Compound; Symmetry; System; Method; Strain energy [meV/atom]; ⟨σ∥⟩ (tension positive) [GPa]
Sn3GeO8; C2/m; +1.5% (010) biaxial strain; PET-OMat-S (machine-learned potential); 4.361; 3.769
Al2PAs; R3m; -2.4% biaxial strain in the (11-20) plane; GFN1-xTB (tight binding); 10.31; -3.231